Simulation summary

Task: estimate the DFT (PBE) result for AgNaSc$_{2}$Se$_{2}$Te$_{2}$ [P4/mmm].
Answer: density of electronic states g(E) within roughly 0.4 eV on either side of the Fermi level 0.309 states/eV per atom

Task: estimate the PBE+D3(BJ) result for ZrSnS4 [P2/m] (remark: doubtful).
Answer: Hill-averaged shear modulus G$_{H}$ 19.87 GPa, Young's modulus (Voigt–Reuss–Hill average) 49.90 GPa and Poisson's ratio (Hill) 0.256

Task: estimate the rev-vdW-DF2 result for SnGe3AsS2Cl [Pm].
Answer: average interlayer spacing 10.31 Å

Q: What does DFT (r2SCAN) give for the neutral O interstitial (O$_{i}$) in strontium platinum gold arsenide (Sr$_{4}$PtAu$_{3}$As$_{4}$) [P6$_{3}$/mmc] (24-atom cell, from the pure elements) (remark: doubtful: it includes the strain energy of another functional's geometry)?
A: The ΔE$_{f}$ is -2.41 eV.

Task: estimate the PET-OMat-S (machine-learned potential) result for Ge$_{2}$PdPt$_{3}$Si$_{2}$ [Pm].
Answer: ΔE$_{f}$ -0.55 eV atom⁻¹

Task: estimate the SevenNet-l3i5 (machine-learned potential) result for GeHfO$_{8}$SiZr [I$\bar{4}$m2].
Answer: Hill-averaged shear modulus G$_{H}$ 86.78 GPa, Young's modulus (Voigt–Reuss–Hill average) 227.8 GPa, elastic modulus C$_{11}$ 356.9 GPa, elastic modulus C$_{12}$ 70.58 GPa, elastic modulus C$_{13}$ 139.6 GPa and elastic modulus C$_{33}$ 437.5 GPa

Q: What does PBE+D3(BJ) give for I substituting for S in WMoSSe3 [P3m1] (1 in 4)?
A: The a is 3.266 Å, the lattice parameter c is 12.86 Å, the avg. dopant–NN distance (3 neighbors) is 2.764 Å and the change in average atomic volume is 3.305 %.

Task: estimate the HSE06@PBE result for the (100) face of hafnium oxide (HfO$_{2}$) [P4$_{2}$/nmc] (5.4 Å film).
Answer: calculated band gap E$_{g}$ 4.19 eV
In experiments on bulk HfO2 (phase not stated), the band gap is 5.8 eV.